Calculated properties

Within RPBE ΔSCF on r2SCAN+rVV10 geometries, a surface Ru atom (bonded to 9 Ru, and to N of the adsorbate; 0.1 Å above the adsorbate-free surface's top heavy atom; one of 3 alike) beside intact adsorbed NH on bare Ru(0001) (coverage 0.99 per nm²) is found to have a Ru 3d5/2 core-level binding energy (CLBE, Fermi-level reference, aligned to one measured peak) of 279.90 eV and a ΔBE(Ru 3d5/2) vs. the substrate peak of -0.10 eV.